Simulation summary

- amorphous In-Ga-Zn oxide (In:Ga:Zn = 3:1:1), O atom (bonded to 2 In and 1 Ga; to 3 In and 1 Ga without the defect; 3.34 Å from the defect) at an O vacancy (charge +2; the missing O was bonded to 2 In and 1 Ga; nearest metals Ga at 1.9 Å, In at 2.2 Å, In at 2.2 Å, In at 3.4 Å and In at 3.8 Å): r²SCAN (remark: such values missed their lab check; a learned potential made the glass; includes a lasting rearrangement of the glass) quadrupole coupling C_Q of ¹⁷O -2.54 MHz, field-gradient asymmetry η 0.80
- InGaZnO$_4$ (amorphous), O atom (bonded to 1 In, 1 Ga and 2 Zn; 3.43 Å from the defect) at interstitial H (charge +1; as a hydroxyl; nearest metals Ga at 2.6 Å, In at 2.6 Å, Zn at 2.6 Å, Zn at 2.9 Å and Ga at 3.2 Å): LAK on r2SCAN geometries (remark: such values missed their lab check; a learned potential made the glass; includes a lasting rearrangement of the glass) quadrupole coupling C_Q of ¹⁷O 3.05 MHz
- amorphous In-Zn oxide (In:Zn = 5:1), O atom (bonded to 3 In and 1 Zn; 2.26 Å from the defect) at interstitial H (charge -1; as a hydroxyl; nearest metals In at 2.4 Å, In at 2.7 Å, In at 2.7 Å, In at 2.7 Å and In at 2.8 Å): LAK on r2SCAN geometries (remark: such values missed their lab check; a learned potential made the glass; it may ionize in a larger cell; metals trap two of the electrons, and in HSE06 such forms are almost never as stable as charge +1; the sign means little, as η is near 1) quadrupole coupling C_Q of ¹⁷O -1.85 MHz
- amorphous multicomponent oxide with In, Ga and Zn cations in a mole ratio of 1:3:6, O atom (bonded to 1 Ga and 3 Zn; 3.99 Å from the defect) at interstitial H (charge -1; as a hydroxyl; nearest metals Ga at 2.4 Å, Zn at 2.6 Å, In at 2.7 Å, In at 2.7 Å and Zn at 3.0 Å): r²SCAN (remark: such values missed their lab check; a learned potential made the glass; metals trap two of the electrons, and in HSE06 such forms are almost never as stable as charge +1) quadrupole coupling C_Q of ¹⁷O -1.45 MHz, field-gradient asymmetry η 0.77
- amorphous multicomponent oxide with In, Ga and Zn cations in a mole ratio of 5:1:3, O atom (bonded to 2 In and 2 Zn; 2.83 Å from the defect) at an O vacancy holding two H (charge +2; as one H on metal and a hydroxyl; the missing O was bonded to 3 In and 1 Zn; nearest metals In at 2.1 Å, In at 2.1 Å, In at 2.6 Å, Zn at 2.7 Å and In at 3.6 Å): r²SCAN (remark: such values missed their lab check; a learned potential made the glass; includes a lasting rearrangement of the glass) quadrupole coupling C_Q of ¹⁷O 2.47 MHz, field-gradient asymmetry η 0.49
- amorphous In-Ga-Zn oxide (In:Ga:Zn = 1:2:1), O atom (bonded to 4 In at 2.07 to 2.35 Å), defect-free, quenched sample 1: HSE06 on r2SCAN geometries (remark: such values missed their lab check; a learned potential made the glass) quadrupole coupling C_Q of ¹⁷O 3.14 MHz
- amorphous In-Ga oxide (In:Ga = 1:2), O atom (bonded to 3 Ga; 2.88 Å from the defect) at an O vacancy (charge +2; the missing O was bonded to 1 In and 2 Ga; nearest metals Ga at 2.1 Å, In at 2.1 Å, Ga at 2.2 Å, Ga at 2.6 Å and Ga at 3.4 Å): HSE06 on r2SCAN geometries (remark: such values missed their lab check; a learned potential made the glass; includes a lasting rearrangement of the glass) quadrupole coupling C_Q of ¹⁷O 4.57 MHz
- amorphous multicomponent oxide with In, Ga and Zn cations in a mole ratio of 10:1:1, O atom (of a hydroxyl; neighbours In at 2.07 Å (which has 6 O), In at 2.26 Å (6 O); H at 0.984 Å; 0.98 Å from the defect) at interstitial H (charge +1; as a hydroxyl; nearest metals Ga at 2.4 Å, In at 2.6 Å, In at 2.9 Å, In at 3.1 Å and In at 3.3 Å): LAK on r2SCAN geometries (remark: such values missed their lab check; a learned potential made the glass; includes a lasting rearrangement of the glass) quadrupole coupling C_Q of ¹⁷O -5.39 MHz, field-gradient asymmetry η 0.58
- amorphous multicomponent oxide with In, Ga and Zn cations in a mole ratio of 1:1:4, O atom (bonded to 2 In and 2 Zn; 3.37 Å from the defect) at an O vacancy (charge 0; the missing O was bonded to 1 In and 3 Zn; nearest metals Zn at 1.5 Å, Zn at 1.7 Å, In at 1.9 Å, Zn at 2.5 Å and Zn at 3.6 Å): LAK on r2SCAN geometries (remark: such values missed their lab check; a learned potential made the glass) quadrupole coupling C_Q of ¹⁷O 1.68 MHz
- amorphous multicomponent oxide with In, Ga and Zn cations in a mole ratio of 2:1:1, O atom (bonded to 1 In and 2 Ga; 3.68 Å from the defect) at an O vacancy holding one H (charge -1; as H on metal; the missing O was bonded to 1 In, 1 Ga and 2 Zn; nearest metals In at 1.8 Å, Zn at 2.0 Å, Zn at 2.3 Å, Ga at 2.7 Å and Ga at 3.5 Å): HSE06 on r2SCAN geometries (remark: such values missed their lab check; a learned potential made the glass; it may ionize in a larger cell; metals trap two of the electrons, and in HSE06 such forms are almost never as stable as charge +1) quadrupole coupling C_Q of ¹⁷O 3.70 MHz
- amorphous In-Zn oxide (In:Zn = 1:1), O atom (bonded to 2 In and 2 Zn; to 2 In and 1 Zn without the defect; 2.70 Å from the defect) at interstitial H (charge -1; as H on metal; nearest metals Zn at 1.8 Å, In at 1.9 Å, Zn at 2.0 Å, Zn at 3.0 Å and In at 3.1 Å): r²SCAN (remark: such values missed their lab check; a learned potential made the glass; it may ionize in a larger cell; usually not the lowest form at this charge) quadrupole coupling C_Q of ¹⁷O -4.06 MHz, field-gradient asymmetry η 0.34
- amorphous In-Ga-Zn oxide (In:Ga:Zn = 4:1:1), O atom (bonded to 2 In and 1 Ga; 3.51 Å from the defect) at interstitial H (charge -1; as a hydroxyl; nearest metals In at 2.4 Å, Zn at 2.5 Å, In at 2.5 Å, In at 2.8 Å and In at 2.9 Å): HSE06 on r2SCAN geometries (remark: such values missed their lab check; a learned potential made the glass; metals trap two of the electrons, and in HSE06 such forms are almost never as stable as charge +1; includes a lasting rearrangement of the glass) quadrupole coupling C_Q of ¹⁷O 5.92 MHz
- amorphous multicomponent oxide with In, Ga and Zn cations in a mole ratio of 1:4:1, O atom (bonded to 2 In and 1 Ga at 1.86 to 2.15 Å), pristine, quenched model 1: r²SCAN (remark: such values missed their lab check; a learned potential made the glass) quadrupole coupling C_Q of ¹⁷O 5.09 MHz, field-gradient asymmetry η 0.12
- amorphous multicomponent oxide with In, Ga and Zn cations in a mole ratio of 3:1:2, O atom (bonded to 2 In and 1 Ga; 3.24 Å from the defect) at an O vacancy holding one H (charge -1; as H on metal; the missing O was bonded to 2 In and 1 Ga; nearest metals In at 2.0 Å, In at 2.3 Å, Ga at 2.4 Å, Ga at 3.0 Å and Zn at 3.5 Å): HSE06 on r2SCAN geometries (remark: such values missed their lab check; a learned potential made the glass; metals trap two of the electrons, and in HSE06 such forms are almost never as stable as charge +1) quadrupole coupling C_Q of ¹⁷O 6.71 MHz
- amorphous In-Ga-Zn oxide (In:Ga:Zn = 2:3:1), O atom (bonded to 2 In and 1 Ga; to 3 In and 1 Ga without the defect; 2.19 Å from the defect) at an O vacancy holding one H (charge +1; as H on metal; the missing O was bonded to 1 In and 2 Ga; nearest metals Ga at 2.0 Å, In at 2.0 Å, Ga at 2.4 Å, Ga at 3.5 Å and Zn at 3.5 Å): LAK on r2SCAN geometries (remark: such values missed their lab check; a learned potential made the glass; the sign means little, as η is near 1) quadrupole coupling C_Q of ¹⁷O -4.04 MHz
- amorphous ternary oxide containing indium and gallium in a mole ratio of 3 to 1, O atom (bonded to 3 In and 1 Ga; 2.74 Å from the defect) at an O vacancy holding one H (charge -1; as H on metal; the missing O was bonded to 3 In and 1 Ga; nearest metals In at 2.0 Å, Ga at 2.1 Å, In at 2.5 Å, In at 3.3 Å and In at 3.6 Å): r²SCAN (remark: such values missed their lab check; a learned potential made the glass; it may ionize in a larger cell; metals trap two of the electrons, and in HSE06 such forms are almost never as stable as charge +1; includes a lasting rearrangement of the glass) quadrupole coupling C_Q of ¹⁷O 1.97 MHz, field-gradient asymmetry η 0.66
- amorphous multicomponent oxide with In, Ga and Zn cations in a mole ratio of 1:3:2, O atom (bonded to 2 In, 1 Ga and 1 Zn; 3.76 Å from the defect) at interstitial H (charge -1; as a hydroxyl; nearest metals Ga at 2.4 Å, In at 2.7 Å, In at 2.8 Å, Ga at 3.1 Å and Zn at 3.4 Å): r²SCAN (remark: such values missed their lab check; a learned potential made the glass; metals trap two of the electrons, and in HSE06 such forms are almost never as stable as charge +1; the sign means little, as η is near 1) quadrupole coupling C_Q of ¹⁷O 4.39 MHz, field-gradient asymmetry η 0.99